Q: What does HISS give for F on O's site in amorphous InGaZnO4 of low density (4.75 g/cm³) (at an O site originally bonded to Ga at 1.88 Å, Zn at 2.01 Å, In at 2.26 Å, In at 2.45 Å) (remark: a learned potential made the glass; not checked against measurements; one site in one model)?
A: The (+1/-1) thermodynamic transition level below the conduction band edge is 0.15 eV.

Task: estimate the PBE0-D3(BJ)//ωB97X-D3(BJ) result for the gas-phase dissociative ionization e⁻ + ZnH(NHtBu) → Zn(NHtBu) + H⁺ + 2 e⁻ (remark: not checked against measurements).
Answer: thermochemical reaction threshold ΔE(0 K) 16.98 eV

Q: What does B2GP-PLYP-D3(BJ)//ωB97X-D3(BJ) give for gas-phase negative ion formation via e⁻ + SiHFBr2 → SiHBr2 + F⁻ (remark: not checked against measurements)?
A: The thermochemical reaction threshold ΔE(0 K) is 3.08 eV.

Task: estimate the HSE06 ΔSCF on r²SCAN geometries result for Hf_In in bixbyite indium oxide (charge +1, on the In site with 6 O at 2.13 to 2.23 Å, atom: O with 1 Hf at 2.08 Å and 3 In at 2.19 to 2.30 Å, 2.1 Å from the defect) (remark: such values missed their lab check).
Answer: ΔE_B(O 1s) relative to the perfect crystal 0.62 eV

Q: What does RPBE//r²SCAN+rVV10 give for the reaction GeCl2(g) + H* → GeHCl2* (insertion in a surface bond) at a surface Si atom on (2×1) phase of H-capped Si(001) (periodic cell with a 2.36 nm² cross section) (remark: not checked against measurements)?
A: The ΔE_ads of the pre-reaction complex (negative when bound) is 0.32 eV and the E(product) − E(separated reactants) is -0.15 eV.

Task: estimate the transition-state theory with Eckart tunneling on ωB97M-V//ωB97X-D3(BJ) result for the gas-phase reaction CH3C(O)OH + Si(OH)(OSiH3)3 → H2O + Si(OSiH3)3(OC(O)(CH3)) (second reactant: a molecular model of a lone silanol; surface modeled: silica) (remark: not checked against measurements).
Answer: log10 k at 100 °C (high-pressure limit, k in cm³ molecule⁻¹ s⁻¹) -21.9, log10 k at 200 °C (high-pressure limit, k in cm³ molecule⁻¹ s⁻¹) -20.9, log10 k at 300 °C (high-pressure limit, k in cm³ molecule⁻¹ s⁻¹) -20.3 and log10 k at 400 °C (high-pressure limit, k in cm³ molecule⁻¹ s⁻¹) -19.8

Q: What does r²SCAN + Kubo-Greenwood on PBEsol geometries give for a random distribution of interstitial oxygen in cobalt (P63/mmc) (defect-to-lattice-site ratio 6.2:100, initial spin moments aligned parallel, no thermal displacements, directional average, majority and minority spin channels as parallel resistors) (remark: not checked against measurements; spin mixing could raise it; this functional tends to overestimate metals' moments)?
A: The ρ_res is 54.9 μΩ cm and the residual resistivity per unit defect concentration is 8.8 μΩ cm per % of sites.

Task: estimate the RPBE on rescaled r²SCAN geometries result for the Al-Si pair (Al on Cu's site and Si on Cu's site) in Cu (Fm-3m) (108-site supercell, 4.40 Å apart, on lattice sites 4.37 Å apart, sharing 2 host neighbours) (remark: the same calculation in r2SCAN missed its lab check on indium's pairs in Cu and Ag; may not be converged with the k-mesh).
Answer: pair binding energy (positive when binding is favorable) 0.006 eV

Q: What does transition-state theory on r²SCAN-D4//PBE0-D3(BJ) give for the gas-phase reaction BiH2(OtBu) → BiH + tBuOH (remark: not checked against measurements; the products need a change of spin)?
A: The log10 k_uni (s⁻¹) in the high-pressure limit at 200 °C is -2.1, the log10 k_uni (s⁻¹) in the high-pressure limit at 300 °C is 0.6 and the log10 k_uni (s⁻¹) in the high-pressure limit at 400 °C is 2.5.

Q: What does DFT (r2SCAN) give for Cd on Al's site at the intrinsic stacking fault on (111) in AlAs (F-43m) (charge -1)?
A: The net atomic charge of Cd from Bader analysis, site nearest the fault plane is 0.56 e, the nearest-neighbor distance of Cd on the site nearest the fault plane is 2.604 Å, the Q_Bader(Cd), far from the fault is 0.54 e and the nearest-neighbor distance of Cd far from the fault is 2.595 Å.

Task: estimate the HSE06 ΔSCF on r²SCAN geometries result for Sn_Hf in monoclinic hafnium oxide (charge 0, atom: O with 1 Sn at 2.11 Å and 3 Hf at 2.18 to 2.28 Å, 2.1 Å from the defect) (remark: such values missed their lab check).
Answer: O 1s core-level shift relative to the same site in the perfect crystal 0.09 eV and ΔE_B(O 1s) relative to the perfect-crystal O site average 0.35 eV

Task: estimate the rev-vdW-DF2 result for the band of the bend of OH bonded to Ga (one mode per cell) at the reacting site after the step H2O(g) → OH* + H* (at two bonded surface atoms (bare Ga and bare N)) on clean GaN(10-10) (lateral cell size 1.3 nm²) (remark: the product may have lower forms).
Answer: harmonic wavenumber 875 cm⁻¹

Q: What does r²SCAN + Boltzmann transport with a constant mean free path give for Nb3Si (niobium silicide) (I-4) (after r2SCAN structural relaxation) (remark: this method missed its lab check; a component's sign depends on the scattering that is assumed; the bands' parts of the mean Hall coefficient nearly cancel, so unequal scattering could change even its sign)?
A: The low-field Hall coefficient R_0 for H ∥ a at T = 295 K is 1.17 ×10⁻¹⁰ m³/C, the ordinary Hall resistivity per unit field ρ_H/B at 295 K for weak B along c (negative for electron-like conduction) is -1.93 ×10⁻¹⁰ m³/C and the low-field ordinary Hall constant at 295 K, averaged over field directions (positive if hole-like) is 0.137 ×10⁻¹⁰ m³/C.

Task: estimate the rev-vdW-DF2 on r²SCAN+rVV10 geometries result for lone molybdenum adatom on suspended monolayer graphene with a carbon monovacancy (remark: not checked against measurements; leaving the opening costs more).
Answer: energy barrier for passing through the monolayer from the landing site 4.24 eV

Task: estimate the harmonic transition-state theory on rev-vdW-DF2 result for the reaction HCl* + O* → OH* + Cl* on Ni/Si-terminated NiSi(010) (axes b < a < c) (remark: this method missed its lab check on barriers).
Answer: log10 of the forward reaction rate per site in s⁻¹ at unit coverages and 200 °C 11.9, log10 of the forward reaction rate per site in s⁻¹ at unit coverages and 300 °C 11.8, log10 of the forward reaction rate per site in s⁻¹ at unit coverages and 400 °C 11.7 and lg(k_rev/s⁻¹) at 300 °C, site-normalised, unit coverages 3.9

Q: What does ωB97X-D3(BJ) give for an intermediate complex in the ligand exchange Zn(C2H5)2 + Al(CH3)3 → Zn(C2H5)(CH3) + Al(C2H5)(CH3)2 in the gas phase (spin singlet, new bonds made and old ones not yet broken, off-path)?
A: The r(Zn–C) of the scissile bond is 2.19 Å, the Mayer bond order for the zinc–carbon bond that undergoes cleavage in the reaction is 0.47, the r(Al–C) of the scissile bond is 2.17 Å, the Mayer bond order for the aluminum–carbon bond that undergoes cleavage in the reaction is 0.51, the Zn-C bond distance (bond that forms during the reaction) is 2.12 Å and the Mayer bond order for the zinc–carbon bond established in the course of the reaction is 0.61.

Task: estimate the r²SCAN+rVV10 + transition-state theory with a kT/h prefactor result for ordinary Hf–O bond in the vicinity of the interface of amorphous HfO2 on amorphous InGa3Zn2O8 (3.0 Å into the amorphous HfO2 from interface 1, total charge 0, reaction: Hf-O + H2O → Hf-OH + H-O) (remark: one path at one site in one model; a route with other bond changes is lower; may include a change elsewhere in the stack; the reactants have a lower arrangement; not checked against measurements).
Answer: decadic logarithm of the forward rate constant in 1/s, corrected for zero-point energy, at 125 °C -0.8 and decadic logarithm of the forward rate constant in 1/s, corrected for zero-point energy, at 400 °C 5.0

Task: estimate the DFT (r2SCAN) result for a single H trapped at an O vacancy in amorphous In–Zn–O with an In:Zn cation ratio of 2:1 (defect charge -1, In–H bond of 1.74 Å, H to nearest O 2.68 Å) (remark: a learned potential made the glass; this method's wavenumbers just missed their lab check).
Answer: highest harmonic wavenumber of H 1668 cm⁻¹ and Q_B(H) -0.35 e

Task: estimate the DFT (r2SCAN) result for an O vacancy with added 2 F near the interface of amorphous Al2O3 on amorphous InGaZnO4 (6.6 Å into the amorphous InGaZnO4 from interface 2) (remark: one site in one model; a lower structure may be missing; includes a wider rearrangement of the stack; not checked against measurements).
Answer: energy gained by binding 2 separate interstitial F atoms from 6.3 Å into a-InGaZnO4 (positive if bound), E_F at the bottom of the a-InGaZnO4 conduction band 1.86 eV

Q: What does HISS give for Ag on Si's site in 4H-SiC (P63mc) (on the hexagonal site of Si, net spin 2 μB at charge -1 and 1 μB at charge -2) (remark: the spin is unsure; such barriers missed their lab check, and real ones can be far lower)?
A: The E_b (Marcus), electron capture, q = -1 is 0.96 eV.

Q: What does HSE06 (relaxed in HSE06) give for a molecule of O2 occupying an interstice in an amorphous oxide of In and Ga in the atomic ratio 1:2 (void-adjacent site, q = 0 geometry: triplet O2, d(O–In) = 2.61 Å, no metal bond on the second O) (remark: a learned potential made the glass; not checked against measurements, and a related check on crystals missed; one site in one model)?
A: The (0/-2) thermodynamic transition level below the conduction band edge is 0.71 eV, the (0/-1) thermodynamic transition level below the conduction band edge is 0.79 eV and the (-1/-2) thermodynamic transition level below the conduction band edge is 0.62 eV.

Task: estimate the DD-PBE0 result for an interstitial O2 molecule in 1:1:2 amorphous In-Ga-Zn oxide (ratio In:Ga:Zn) (site bordering a void, geometry at charge 0: spin-triplet O2, both O atoms without metal bonds) (remark: a learned potential made the glass; not checked against measurements, and a related check on crystals missed; one site in one model).
Answer: effective correlation energy U_eff 0.05 eV

Q: What does B2GP-PLYP-D3(BJ)//ωB97X-D3(BJ) give for the gas-phase dissociative ionization e⁻ + ZnCl2(OMe2) → ZnCl2⁺ + Me2O + 2 e⁻ (remark: not checked against measurements)?
A: The thermochemical reaction threshold ΔE(0 K) is 12.47 eV.

Task: estimate the scalar-relativistic r²SCAN result for an isolated pair of neutral Rh and Lu atoms (lowest electronic state found).
Answer: ε_HOMO(R = 0.8 Å) -2.64 eV, ε_HOMO(R = 0.9 Å) -3.11 eV, ε_HOMO(R = 1 Å) -3.14 eV, ε_HOMO(R = 1.1 Å) -3.18 eV, ε_HOMO(R = 1.2 Å) -3.26 eV and ε_HOMO(R = 1.3 Å) -3.38 eV

Q: What does rev-vdW-DF2//r²SCAN+rVV10 give for the etch step (*CH2)(*O)2SiF + H(g) → (*O)2SiF• + *CH3 (H• breaking the Si-C back bond, from the C side; CH2 in place of one of the site's O neighbours) on α-cristobalite SiO2(101) with 4.9 Q3 silanols per nm² (lateral cell area of 1.63 nm²) (remark: r2SCAN+rVV10 missed its lab check on barriers; semilocal DFT tends to lower or remove radicals' barriers)?
A: The activation barrier relative to the adsorbed state is 1.08 eV, the energy of the transition state relative to the isolated reactants is 1.02 eV and the overall barrier (largest rise from any state to a later one) is 1.08 eV.

Task: estimate the TASK result for missing O atom with H added, near the boundary of amorphous HfO2 on amorphous InGaZn4O7 (at a depth of 0.6 Å in amorphous InGaZn4O7 from interface 1) (remark: one site in one model; one charge is only metastable; the passivant doesn't stay bonded at the defect; a nearby site is lower; a lower state of another sort isn't counted; includes a wider rearrangement of the stack; its depth differs with its charge; the same calculation in HSE06 missed its lab check).
Answer: E_t − E_v (+3/+2), a-InGaZn4O7 3.84 eV

Task: estimate the B2GP-PLYP-D3(BJ)//ωB97X-D3(BJ) result for dissociative electron capture by gaseous Pt(C2H4)(CO)3 to form the Pt(CO)3⁻ anion and neutral C2H4 (remark: not checked against measurements).
Answer: thermochemical reaction threshold ΔE(0 K) -0.88 eV

Q: What does r²SCAN+rVV10 on rescaled rev-vdW-DF2 geometries give for outward N diffusion at W(110) (3 N adatoms per cell (5.3 nm⁻²), the most weakly bound one resurfacing from its preferred site at most 2.15 Å deep to its preferred surface site while the rest remain adsorbed) (remark: not checked against measurements)?
A: The E_a (overall, without ZPE) is 0.93 eV.

Task: estimate the harmonic transition-state theory on optB88-vdW//rev-vdW-DF2 result for CH3C(O)O* → CH2C(O)O* + H* on Mo(321) (remark: the same calculation in rev-vdW-DF2 missed its lab check on barriers).
Answer: log10(k_f/s⁻¹) at 200 °C 3.2, log10(k_f/s⁻¹) at 300 °C 4.6, log10(k_f/s⁻¹) at 400 °C 5.6 and lg(k_rev/s⁻¹) at 300 °C, site-normalised, unit coverages 3.4

Task: estimate the CCSD(T)//ωB97X-D3(BJ) result for the gas-phase ion-pair formation e⁻ + InHMe2 → InMe2⁺ + H⁻ + e⁻ (remark: not checked against measurements).
Answer: thermochemical reaction threshold ΔE(0 K) 8.15 eV

Q: What does B2GP-PLYP-D3(BJ)//ωB97X-D3(BJ) give for gaseous ZrI4 (name: zirconium tetraiodide) (remark: not checked against measurements)?
A: The adiabatic ionization energy (AIE) is 9.21 eV and the adiabatic electron affinity E_ea is 1.89 eV.

Task: estimate the ωB97M(2)//PBE0-D3(BJ) result for the gas-phase reaction GeH3 → GeH2 + H.
Answer: bond dissociation enthalpy, ΔH_298 242.8 kJ/mol